Within a thermal average over PBEsol's bands (fitted to HSE06's, with spin-orbit coupling), cubic cobalt sulfarsenide in P213 is found to have a HSE06 conductivity effective mass of electrons of 2.564 m_0 and a conductivity effective mass of holes from the HSE06 band structure of 0.404 m_0. ZnTe in F-43m (carriers: both) was studied in a thermal average over PBEsol's bands (fitted to HSE06's, with spin-orbit coupling), where its HSE06 conductivity effective mass of electrons equals 0.122 m_0 and its conductivity effective mass of holes from the HSE06 band structure equals 0.492 m_0.